DFT results

## Pb2Ge(SeO3)4 (P21/c), at 300 kelvin
r²SCAN results
lattice heat conductivity: 1.5 W m-1 K-1
phonon thermal conductivity of the isotopically pure crystal: 1.5 W m-1 K-1
lattice contribution to the thermal conductivity with 100 nm grains: 1.2 W m-1 K-1
phonon thermal diffusivity: 0.69 mm²/s
CV: 2.17 MJ/(m³ K)
heat-capacity-weighted anharmonic phonon linewidth as a percentage of frequency: 2.5